Simulation summary

Dy$_2$PdGeO$_6$ in #2 was studied in r²SCAN, where its formation energy equals -2.62 eV per atom.
Ba5CAs2 in I41/a was studied in r²SCAN, where its formation energy equals -0.81 eV per atom.